First-principles data

Q³ α-cristobalite SiO2(101) surface (4.9 SiOH nm⁻²), loss peak (mostly the O-H stretch of weakly hydrogen-bonded OH bonded to Si; the lower in wavenumber of 2 such) in the infrared difference spectrum (after less before, reacting groups only, field normal to the surface, 20 cm-1 line width) of the step O-H* + SiMe3(OMe) → O-SiMe2(OMe)* + CH4, 1.6 nm² supercell by r²SCAN+rVV10 (remark: not checked against measurements; the product may have lower forms) → infrared intensity lost (per cell, as that of one line of the same height) 36 km/mol